Compound & Symmetry & System & Method & Remark & Result \\
\hline
Nb$_{3}$Rh$_{7}$(1 0 0) surface & C2/m, No. 12 & d$_{slab}$ = 13.7 Å & HSE12s & - & work function 3.98 eV \\
Ru$_{2}$Co$_{3}$NiAl$_{6}$ & Pmmm, No. 47 & Al-site Ga (Ga$_\text{Al}$) (next to 6 Al, 4 Co, 2 Ni and 2 Ru), 1/12 substitution & PBEsol & - & substitutional energy 0.54 eV \\
K2PdS2 & - & (100) film, about 9 Å thick & HSE12s & - & work function 2.53 eV \\
K$_{2}$CaMgAs$_{2}$ & P$\bar{4}$m2, No. 115 & As-site Si (Si$_\text{As}$), 1/8 substitution & HSE06 & doubtful: it includes the strain energy of another functional's geometry & substitutional energy 2.86 eV \\
Ni$_{3}$Bi$_{2}$Te$_{2}$(0 0 1) surface & C2/m, No. 12 & d$_{slab}$ = 11.5 Å & HSE06 & - & N(E) within ~0.2 eV of E$_{F}$ 0.484 states/eV per atom \\
Fr$_{3}$IrF$_{6}$(1 1 0) surface & Fm$\bar{3}$m, No. 225 & d$_{slab}$ = 6.8 Å & HSE06 & - & mean nearest-neighbor separation 2.289 Å; film thickness (nucleus to nucleus) 5.163 Å; shortest interatomic distance d$_{min}$ 1.993 Å \\
Sc$_{3}$S$_{4}$ & I4/mmm, No. 139 & neutral Sc vacancy defect (Vac$_\text{Sc}$) (site 2 of 2), 35-atom simulation cell & TM & - & N(E) within ~0.4 eV of E$_{F}$ 0.177 states/eV per atom \\
AuAg$_{3}$In$_{8}$(1 1 1) surface & Pm$\bar{3}$m, No. 221 & d$_{slab}$ = 3.8 Å & HSE06 & doubtful: it includes the strain energy of another functional's geometry & surface energy σ 0.52 J/m² \\
RhTeBr & P2$_{1}$/m, No. 11 & two-dimensional (2D) nanosheet, 4-layer & LDA & - & calculated E$_{g}$ (direct) 0.639 eV \\
Zr$_{3}$Ti$_{4}$NiSi$_{8}$ & Pm, No. 6 & neutral Si vacancy defect (Vac$_\text{Si}$) (site 4 of 8), 32-atom simulation cell & HSE12s & - & N(E) within ~0.4 eV of E$_{F}$ 0.448 states/eV per atom \\
Cu2ZnSnS4 & I-42m & Pd substituting for Sn, 1 in 4 & r2SCAN+rVV10 & - & substitutional energy 1.68 eV \\
Mg$_{3}$Ga(1 1 1) surface & Pm$\bar{3}$m, No. 221 & d$_{slab}$ = 12.5 Å & HSE06 & - & calculated band gap 0.00 eV \\
SrPd$_{5}$Bi$_{2}$(0 0 1) surface & Immm, No. 71 & d$_{slab}$ = 11.5 Å & HSE06 & - & work function 4.43 eV \\
Fe$_{5}$Ga(1 1 0) surface & C2/m, No. 12 & d$_{slab}$ = 10.4 Å & HISS & - & magnetization M 2.42 μB per atom \\
ScRh$_{2}$CoB & P4/mmm, No. 123 & Rh-site Mn (Mn$_\text{Rh}$), 1/12 substitution & r2SCAN & - & substitutional energy 1.11 eV \\
RuCo$_{3}$NiAg$_{3}$ & P1, No. 1 & - & PET-OMat-S (machine-learned potential) & - & polycrystalline transverse sound velocity 2.233 km s⁻¹; θ$_{D}$ from elastic constants 310.8 K \\
VPt6Pd & P4/mmm & neutral O interstitial, 32-atom cell, from the pure elements & r2SCAN & - & formation enthalpy 2.86 eV \\
ZrIn2 & - & (001) film, about 14 Å thick, with Al for the outermost In & LDA (VWN) & - & calculated band gap 0.00 eV \\
IrCo3Ag3Cu & P-4m2 & neutral Co vacancy (next to 4 Ag, 4 Co and 4 Cu), 32-atom cell & PBEsol & - & mean radial shift ⟨Δr⟩ of the defect's first neighbours (negative if inward) -0.003 Å; maximum host-atom displacement 0.186 Å \\
Ta$_{2}$Cr$_{2}$O$_{11}$ & R$\bar{3}$m, No. 166 & O-site H (H$_\text{O}$) (site 3 of 3), 1/22 substitution & HSE06 & - & calculated HOMO-LUMO gap 1.997 eV; net spin magnetisation per cell 1 μ_B \\
Ba$_{6}$Mg$_{5}$Ag & Cmmm, No. 65 & - & PET-OMAD-S (machine-learned potential) & - & volume 37.9 Å³ per atom \\
Na2Al2SSe3 & C2 & Sn substituting for Al, 1 in 8 & r2SCAN+D3(BJ) & - & net spin magnetisation per cell 1 μ_B; largest local magnetic moment (spin contribution) 0.184 μ_B \\
B1 chromium nitride & - & Cr-site Pd (Pd$_\text{Cr}$), 1/16 substitution & r2SCAN & not the ground state & N(E) within ~0.4 eV of E$_{F}$ 0.379 states/eV per atom; spin polarisation near the Fermi level 65.57 %; largest local magnetic moment (spin contribution) 2.918 μ_B \\
Y5Cu4Al & P4/mmm & - & LDA & - & N(E) within ~0.2 eV of E$_{F}$ 0.626 states/eV per atom \\